| Formula | Space group | System | Theory | Remark | Result | measured |
|---|---|---|---|---|---|---|
| Hf2ZnGa | Fm-3m | - | DFT-LDA | - | DOS near EF (about ±0.2 eV) 0.837 states/eV per atom; average vF 3.725 10⁵ m/s | - |
| PtTa | Cmcm | -3% biaxial strain in the (010) plane | HSE06 hybrid DFT | - | DOS near EF (about ±0.2 eV) 0.632 states/eV per atom; average vF 4.549 10⁵ m/s; direction-averaged in-plane stress σip (positive for tension) -12.29 GPa | - |
| SnMnLi₂Se₄ | I-4 | +1.5% biaxial strain in the (001) plane | RS-DDH | - | net magnetic moment μ 0.00 Bohr magnetons per atom | - |
| Sr5ZnO6 | C2/m | - | r2SCAN meta-GGA | - | ⟨d⟩ from the Zn site to its 6 NNs 2.414 Å | - |
| LaCaBa₁₀ | I4/mmm | - | DFT (PBEsol) | - | DOS near EF (about ±0.4 eV) 1.506 states/eV per atom | - |
| Ga₂SeS | P2/m | - | r2SCAN meta-GGA | - | V/N 24.7 Å^3/atom | - |
| LaSrNS | R3m | - | PET-MAD-S 1.6 (machine-learned potential) | - | frequency of the lowest Γ-point optical mode (negative values denote imaginary frequencies) 95.32 cm^-1; direction-averaged lattice contribution to the thermal conductivity at room temperature 6.182 W/(m K); in-plane (⊥ c) lattice thermal conductivity at room temperature 6.272 W/(m K); lattice thermal conductivity κL along c at room temperature 6.000 W/(m K); directionally averaged lattice thermal conductivity at room temperature without isotope scattering 6.204 W/(m K) | - |
| Ba₄SiGeO₈ | Pmn2₁ | - | DFT (PBEsol) | - | average high-frequency dielectric constant 3.733; orientationally averaged refractive index in the long-wavelength limit 1.932 | - |
| CaHN | I4mm | - | r2SCAN meta-GGA | - | V/N 11.7 Å^3/atom | - |
| W3MoS5Se3 | P3m1 | +0.8% uniaxial strain along [11-20] | rVV10 | - | frequency of the lowest Γ-point optical mode (negative values denote imaginary frequencies) 15.18 cm^-1 | - |
| Au₄Mn | C2/m | - | PBEsol+SOC | not the ground state | net magnetic moment μ 0.00 Bohr magnetons per atom | Au4Mn (Ni4Mo type, I4/m): saturation moment per atom 0.83 μB (extrapolated to 0 K) |
| delafossite AlCuO₂ | R-3m | +1.5% biaxial strain in the (10-10) plane | HSE06 hybrid DFT | - | calculated smallest direct gap 4.007 eV | - |
| Ga₂Au₂Te₃Se | C2 | -1.2% biaxial strain in the (001) plane | SevenNet-l3i5 (machine-learned potential) | without LO-TO splitting | highest-frequency Γ mode without LO–TO splitting 189 cm^-1 | - |
| SnInAg | Ima2 | - | DFT (PBEsol) | - | DOS near EF (about ±0.2 eV) 0.400 states/eV per atom; isotropically averaged Drude plasma energy 6.985 eV; orientation-averaged ρλ product 10.82 10⁻¹⁶ Ω m² | - |
| GaVO4 | Cmcm | - | DFT-LDA | - | static relative permittivity 10.3 | - |
| AlB2-type CrB₂ | - | +1.5% biaxial strain in the (11-20) plane | SOGGA | without LO-TO splitting | highest-frequency Γ mode without LO–TO splitting 954 cm^-1 | - |